LAK gives 4H-tin disulfide (remark: doubtful: it includes the strain energy of another functional's geometry) a structural energy difference relative to the Fd-3m form of 4.67 meV/atom.